Computed values

r2SCAN gives dilute-limit Sr incorporation in tetragonal titanium diantimonide in I4/mcm (remark: it replaces Ti) a solution energy at the solubility limit of 2.58 eV and a volume change of the host lattice of 28.7 Å³ per solute atom. HSE06 gives monoclinic scandium thiophosphate in P2<sub>1</sub>/c a calculated monolayer energy gap of 2.94 eV. HSE06 gives Co migration by the interstitial mechanism in CaF2 in Fm-3m (fluorite-type, charge +2, unpaired electrons: 3) (remark: By the program's test, r2SCAN's top is a crossing of two electronic states, and not a smooth saddle) a three-dimensional migration energy of 2.48 eV. r²SCAN with HSE06 band edges gives interstitial H in TmMoO4F in C2/m (in the growth that favours it most) a formation energy at the VBM for charge state +1 of -2.40 eV, a formation energy at the VBM for charge state 0 of 1.51 eV and a formation energy at the VBM for charge state -1 of 6.24 eV.